[PBEsol] InSe in I4/mmm, No. 139, under biaxial strain of -0.5% in the (001) plane: V/N = 24 A^3/atom
[LDA+SOC] Zr₂WAl in P4/mmm, No. 123, using the Ti₂WAl cell parameters: D(E) averaged from about 0.2 eV below to about 0.2 eV above E_F = 0.593 states/eV per atom, mean Fermi speed = 4.252 10⁵ m/s